First-principles data

At the LAK ΔSCF on r2SCAN geometries level, an In atom (neighbours O at 2.08, 2.09, 2.12, 2.14, 2.26 and 2.27 Å; nearest metal In at 3.13 Å; 2.58 Å from the defect) at interstitial H (charge +1; as a hydroxyl; nearest metals In at 2.4 Å, In at 2.6 Å, In at 2.8 Å, In at 2.9 Å and In at 3.4 Å) in amorphous 3:1:2 indium-gallium-zinc oxide (remark: not checked against measurements; a learned potential made the glass; without the cell's charged background, about 0.2 eV higher per unit of positive charge) shows a core-level In 3d binding-energy shift (relative to its element's mean in the defect-free film) of -0.36 eV. At the DFT (r2SCAN) level, the silicon–nitrogen complex (Si_Hf–Nᵢ) in monoclinic hafnium oxide (charge +2, C1 symmetry, atom: the defect's N, with 2 O and 1 Si as neighbours) shows an on-site force constant (stiffest axis, with all other atoms held) of 63.8 eV/Å², an on-site force constant (middle axis, with all other atoms held) of 47.6 eV/Å² and an on-site force constant (softest axis, with all other atoms held) of 5.73 eV/Å². According to RPBE//rev-vdW-DF2, Al(CH₃)₂F on Al/Rh-terminated RhAl(110) (remark: the same calculation in rev-vdW-DF2 missed its lab check) has an adsorption energy (negative if bound) of -0.74 eV and a formation energy (against Al(s), CH4(g), HF(g) and H2(g)) of -0.70 eV. At the DD-PBE0 level, a single O₂ molecule in an interstitial position in low-density (5.24 g/cm³) amorphous InGaZnO₄ (site bordering a void, geometry at charge 0: spin-triplet O₂, both O atoms without metal bonds) (remark: a learned potential made the glass; not checked against measurements, and a related check on crystals missed; one site in one model) shows a transition level below conduction band (0/-2) of 0.75 eV, a transition level below conduction band (0/-1) of 0.28 eV and a transition level below conduction band (-1/-2) of 1.22 eV. According to optB88-vdW//rev-vdW-DF2, the reaction Mo(NH)I2* → Mo(HI)NI* on Mo/N-terminated β-Mo2N(001) (remark: the same calculation in rev-vdW-DF2 missed its lab check; the program warned about an electronic state; only an estimate, as no saddle converged; a reactant or product has no intact minimum) has an activation barrier from the adsorbed reactant of 2.52 eV. According to r2SCAN+rVV10, the etch step ClF3(g) → ClF2 (near the surface, with no covalent bond to it) + F (on 1 S), where the ClF2 is held as an anion (ClF3 breaking its Cl-F bond) on monolayer WS2 (simulation box with 1.39 nm² in-plane area) (remark: charges from the smooth valence density) has a total Bader charge of the atoms that came from the gas (at the transition state) of -0.62 e and a total Bader charge of the atoms that came from the gas (with the products adsorbed) of -1.44 e. At the r2SCAN+rVV10 level, the etch step (*Si)SiF3 + *Ge-F → *Si + *Ge + SiF4(g) (SiF4 leaving, with a neighbour's F; once the site has reacted with 2 F2; Ge in place of one of the site's Si neighbours) on silicon (100)-(2×1) with a single fluorine on each dimer atom (periodic surface cell, 1.18 nm² in area) (remark: not checked against measurements) shows a reaction energy (to the adsorbed products, before desorption) of -0.31 eV. At the PW6B95-D3(BJ)//ωB97X-D3(BJ) level, gas-phase ligand exchange between RhCl(PF₃)₂ and Si₂H₆ to form RhH(PF₃)₂ and SiH₃SiH₂Cl (remark: not checked against measurements) shows a reaction enthalpy at 298 K of 10.9 kJ/mol. At the DFT (r2SCAN) level, an In atom (bonded to 6 O at 2.08 to 2.27 Å) in amorphous 1:3:6 indium-gallium-zinc oxide (melt-quench model no. 2, without defects) (remark: such values missed their lab check, which had only other elements; a learned potential made the glass) shows a quadrupole coupling C_Q of ¹¹⁵In of -201 MHz and a field-gradient asymmetry η of 0.51. According to harmonic transition-state theory on RPBE//rev-vdW-DF2, the reaction Al(C2H5)2(dmap)* → Al(C2H5)(dmap)* + C2H5* on Al/Ni-terminated NiAl(110) (dmap: 1-dimethylamino-2-propoxide) has a log10 of the backward rate constant in s⁻¹ (300 °C, per site at unit coverages) of 5.7 and a log10 of the reaction probability per collision from the gas (300 °C) of -12.3. At the transition-state theory on r2SCAN+rVV10 level, the reaction N-H* + Ru(EtCp)(NC4H4) → N-Ru(EtCp)* + pyrrole (Ru(EtCp)(NC4H4) = (ethylcyclopentadienyl)(pyrrolyl)ruthenium) at a full inhibitor layer of acetic acid (bound by AcOH + NH2* → C2H3O2* + NH3; 4.3 per nm²), less one molecule per cell, on amorphous Si₃N₄ with 4.3 NH₂ and 4.3 NH per 100 Å² of surface (1.16 nm² supercell, gas pressure 10 Pa) (remark: not checked against measurements; its edge-sharing tetrahedra may be unusually reactive; one patch of a glass that a learned potential made; the slab has a lower form; with estimated vibrations) shows a log10 of the rate constant of desorption of the gaseous product in s⁻¹ (250 °C) of 8.9 and a log10 of the reaction probability per collision (250 °C) of -19.9. At the r2SCAN+rVV10//rev-vdW-DF2 level, the reaction Si3H8* → SiH3SiHSiH3* + H* on Si/Ti-terminated C54-TiSi2(131) (axes a < b < c) (remark: the same calculation in rev-vdW-DF2 missed its lab check; it probably has a faster way to split) shows an activation barrier from the adsorbed reactant of 0.14 eV and an energy of the transition state relative to the gas-phase reactant of -2.30 eV.